Simulation summary

Crystal  Symmetry  Method  Result
YFe6Sn6  Immm  r²SCAN  elastic constant (C11) 198 GPa; elastic constant (C12) 41.3 GPa; elastic constant (C13) 60.2 GPa; elastic constant (C22) 244 GPa; elastic constant (C23) 45.1 GPa; elastic constant (C33) 196 GPa
La2MgC  P6_3/mmc  r²SCAN  shear modulus 12.1 GPa; Young's modulus 32.6 GPa; Poisson ratio 0.35; density 4.69 g/cm³; hydrostatic bulk modulus 35.7 GPa; universal anisotropy index 1.8